Simulation summary

Within r²SCAN, an orthorhombic cobalt diselenide(101) slab (space group Pnnm, orthorhombic) is found to have a vacuum work function of 4.89 eV.
Y4RuCd (space group F-43m, cubic) was studied in r²SCAN, where its ρ equals 5.98 g/cm^3, its decomposition energy (negative if stable) equals 1 meV per atom, its cohesive energy of the solid equals 4.30 eV/atom and its DOS at the Fermi level equals 0.85 per eV per atom.
SrAlSi5O2N7 (space group P1, triclinic) was studied in r2SCAN+rVV10, where its V/N equals 12.1 Å3/atom.
Ca2B6O11 (dicalcium hexaborate) (space group P4bm, tetragonal) was studied in r²SCAN, where its ρ equals 3.23 g/cm^3, its decomposition energy (negative if stable) equals 140 meV per atom and its cohesive energy of the solid equals 6.54 eV/atom.
Within r²SCAN, SrCa2BiN3 (space group Cmmm) is found to have a V/N of 20.4 Å3/atom.
Within GGA-PBEsol, Li5NiN2 (space group P-3m1, trigonal) is found to have an E_form of -0.38 eV/atom.
Within r2SCAN+U, CrVO4 (chromium vanadate) (space group Pmn21, orthorhombic) is found to have a ρ of 4.65 g/cm^3 and a decomposition energy (negative if stable) of 44 meV per atom.
ZnGa2As2 (space group P3m1, trigonal) was studied in r2SCAN+rVV10, where its V/N equals 21.9 Å3/atom.
Within r2SCAN+U, BaLaFe3O7 (space group P21) is found to have a magnetic moment of 0.00 μB per atom.
Within r2SCAN+rVV10, Nb2SeS2 (space group C2, monoclinic) is found to have an E_form of -1.25 eV/atom.
FeSeF7 (space group C2, monoclinic) was studied in r2SCAN+U+rVV10, where its maximum local moment m_max equals 4.08 μB, its magnetic polarization J equals 0.00 T and its energy by which FM order is favored over the best competing order equals -119 meV per magnetic atom.
Within r²SCAN, VO(OH) (vanadium oxyhydroxide) (space group Pna21, orthorhombic) is found to have a ρ of 4.24 g/cm^3, a decomposition energy (negative if stable) of 8 meV per atom and a DOS at the Fermi level of 0.03 per eV per atom. In the lab, VO(OH) (montroseite, Pnma) shows a density of 4 g/cm³.
Rh2ZrS5 (space group P-1) was studied in r2SCAN+rVV10, where its computed band gap equals 0.35 eV.
Y2CuMnO5 (space group Pmn21, orthorhombic) was studied in r2SCAN+U, where its maximum local moment m_max equals 3.25 μB, its magnetic polarization J equals 0.00 T and its energy by which FM order is favored over the best competing order equals -12 meV per magnetic atom.
AuGeSe3 (space group P21/c, monoclinic) was studied in r2SCAN+rVV10, where its magnetic moment equals 0.00 μB per atom.
Ru3WO8 (space group Immm, orthorhombic) was studied in r²SCAN, where its V/N equals 10.8 Å3/atom.
AlRuO4 (space group P2/c) was studied in r2SCAN+U, where its magnetic moment equals 0.00 μB per atom.
Within r²SCAN, Cs2MgNbTe4 (space group I-42m, tetragonal) is found to have a ρ of 4.65 g/cm^3, a decomposition energy (negative if stable) of 143 meV per atom and a cohesive energy of the solid of 3.23 eV/atom.
BaTiP2 (space group Pnma, orthorhombic) was studied in r²SCAN, where its computed band gap equals 0.00 eV.
MnPd5As (space group P4/mmm, tetragonal) was studied in r²SCAN, where its ρ equals 10.09 g/cm^3, its decomposition energy (negative if stable) equals -37 meV per atom, its cohesive energy of the solid equals 4.25 eV/atom and its DOS at the Fermi level equals 0.24 per eV per atom.
Within r2SCAN+rVV10, Li2CaB6Te2 (space group Cm) is found to have an E_form of -0.53 eV/atom.
ZrNb3Fe8 (space group P-3m1, trigonal) was studied in r²SCAN, where its shear modulus equals 90 GPa and its Young's modulus E equals 227 GPa.
KBa2Nb2MoO9 (space group P-3m1, trigonal) was studied in r²SCAN, where its magnetic moment equals 0.00 μB per atom.
Within r²SCAN, Ta3N2 (space group P-31m) is found to have a ρ of 15.54 g/cm^3, a cohesive energy of the solid of 7.78 eV/atom and a DOS at the Fermi level of 0.362 per eV per atom.